{"compound": "orthorhombic Sc11Pt4Ga9", "space_group": "No. 65", "method": "r²SCAN", "⟨q_Bader⟩(Sc) [e]": 1.49, "⟨q_Bader⟩(Pt) [e]": -1.87, "⟨q_Bader⟩(Ga) [e]": -1.00}
{"compound": "rhombohedral ordered Cr2Se1.5S1.5", "space_group": "No. 146", "method": "r²SCAN", "⟨q_Bader⟩(Cr) [e]": 1.33, "⟨q_Bader⟩(Se) [e]": -0.80, "⟨q_Bader⟩(S) [e]": -0.97}
{"compound": "rhombohedral actinium oxyfluoride (AcOF)", "space_group": "No. 166", "method": "r²SCAN", "⟨q_Bader⟩(Ac) [e]": 2.33, "⟨q_Bader⟩(O) [e]": -1.46, "⟨q_Bader⟩(F) [e]": -0.86}
{"compound": "orthorhombic Rb2AgNbS4", "space_group": "No. 70", "method": "r²SCAN+rVV10", "⟨q_Bader⟩(Rb) [e]": 0.84, "⟨q_Bader⟩(Ag) [e]": 0.32, "⟨q_Bader⟩(Nb) [e]": 1.86, "⟨q_Bader⟩(S) [e]": -0.96}
{"compound": "Hf3Te", "space_group": "I-4", "method": "r²SCAN", "⟨q_Bader⟩(Hf) [e]": 0.58, "⟨q_Bader⟩(Te) [e]": -1.74}
{"compound": "Fr2PaPo3", "space_group": "C2/m", "method": "r²SCAN+rVV10", "⟨q_Bader⟩(Fr) [e]": 0.74, "⟨q_Bader⟩(Pa) [e]": 1.82, "⟨q_Bader⟩(Po) [e]": -1.10}
{"compound": "monoclinic OsBr6Cl", "space_group": "No. 15", "method": "r²SCAN+rVV10", "⟨q_Bader⟩(Os) [e]": 1.21, "⟨q_Bader⟩(Br) [e]": -0.18, "⟨q_Bader⟩(Cl) [e]": -0.11}
{"compound": "monoclinic V2WSe6", "space_group": "No. 12", "method": "r²SCAN+rVV10", "⟨q_Bader⟩(V) [e]": 1.37, "⟨q_Bader⟩(W) [e]": 1.25, "⟨q_Bader⟩(Se) [e]": -0.67}
{"compound": "orthorhombic Sc2Ni2Ge", "space_group": "No. 71", "method": "r²SCAN", "⟨q_Bader⟩(Sc) [e]": 1.52, "⟨q_Bader⟩(Ni) [e]": -1.04, "⟨q_Bader⟩(Ge) [e]": -0.97}
{"compound": "monoclinic FeIr5", "space_group": "No. 8", "method": "r²SCAN", "⟨q_Bader⟩(Fe) [e]": 0.83, "⟨q_Bader⟩(Ir) [e]": -0.17}
{"compound": "Cu2ZrTeSe2", "space_group": "C2/m", "method": "r²SCAN", "⟨q_Bader⟩(Cu) [e]": 0.28, "⟨q_Bader⟩(Zr) [e]": 1.84, "⟨q_Bader⟩(Te) [e]": -0.66, "⟨q_Bader⟩(Se) [e]": -0.87}
{"compound": "C26H36N2O2", "space_group": "P-1", "method": "r²SCAN+rVV10", "⟨q_Bader⟩(C) [e]": 0.10, "⟨q_Bader⟩(H) [e]": 0.05, "⟨q_Bader⟩(O) [e]": -1.22, "⟨q_Bader⟩(N) [e]": -1.08}
{"compound": "SrCaCuGeSi2", "space_group": "Fmmm", "method": "r²SCAN", "⟨q_Bader⟩(Sr) [e]": 1.36, "⟨q_Bader⟩(Ca) [e]": 1.43, "⟨q_Bader⟩(Cu) [e]": -0.51, "⟨q_Bader⟩(Ge) [e]": -0.99, "⟨q_Bader⟩(Si) [e]": -0.64}
{"compound": "monoclinic Ba2Te3O8", "space_group": "No. 15", "method": "r²SCAN+rVV10", "⟨q_Bader⟩(Ba) [e]": 1.66, "⟨q_Bader⟩(Te) [e]": 2.29, "⟨q_Bader⟩(O) [e]": -1.27}
{"compound": "hexagonal Ta2NiZn3", "space_group": "No. 194", "method": "r²SCAN", "⟨q_Bader⟩(Ta) [e]": 0.72, "⟨q_Bader⟩(Ni) [e]": -0.66, "⟨q_Bader⟩(Zn) [e]": -0.26}
{"compound": "La2Rh5Zn2Bi", "space_group": "P4/mbm", "method": "r²SCAN", "⟨q_Bader⟩(La) [e]": 1.49, "⟨q_Bader⟩(Rh) [e]": -0.67, "⟨q_Bader⟩(Zn) [e]": 0.14, "⟨q_Bader⟩(Bi) [e]": 0.12}
{"compound": "OsO2F3", "space_group": "P21/c", "method": "r²SCAN+rVV10", "⟨q_Bader⟩(Os) [e]": 2.90, "⟨q_Bader⟩(O) [e]": -0.57, "⟨q_Bader⟩(F) [e]": -0.59}
{"compound": "hexagonal K3TmSi2O7", "space_group": "No. 193", "method": "r²SCAN", "⟨q_Bader⟩(K) [e]": 0.85, "⟨q_Bader⟩(Tm) [e]": 2.26, "⟨q_Bader⟩(Si) [e]": 3.31, "⟨q_Bader⟩(O) [e]": -1.63}
{"compound": "tetragonal BaAg4Al4", "space_group": "No. 137", "method": "r²SCAN", "⟨q_Bader⟩(Ba) [e]": 1.24, "⟨q_Bader⟩(Ag) [e]": -1.23, "⟨q_Bader⟩(Al) [e]": 0.92}
{"compound": "triclinic Fe7Ti5O18", "space_group": "No. 1", "method": "r²SCAN+U", "⟨q_Bader⟩(Fe) [e]": 1.62, "⟨q_Bader⟩(Ti) [e]": 2.35, "⟨q_Bader⟩(O) [e]": -1.28}
{"compound": "Rh2Ir7Pt", "space_group": "P-1", "method": "r²SCAN", "⟨q_Bader⟩(Rh) [e]": 0.14, "⟨q_Bader⟩(Ir) [e]": -0.02, "⟨q_Bader⟩(Pt) [e]": -0.17}
{"compound": "orthorhombic Cu5Sb2", "space_group": "No. 72", "method": "r²SCAN", "⟨q_Bader⟩(Cu) [e]": 0.04, "⟨q_Bader⟩(Sb) [e]": -0.09}
{"compound": "tetragonal Y2RuPt3Ga4", "space_group": "No. 115", "method": "r²SCAN", "⟨q_Bader⟩(Y) [e]": 1.85, "⟨q_Bader⟩(Ru) [e]": -0.72, "⟨q_Bader⟩(Pt) [e]": -1.53, "⟨q_Bader⟩(Ga) [e]": 0.40}
{"compound": "Ta14NbAl", "space_group": "Cmmm", "method": "r²SCAN", "⟨q_Bader⟩(Ta) [e]": 0.00, "⟨q_Bader⟩(Nb) [e]": 0.06, "⟨q_Bader⟩(Al) [e]": -0.06}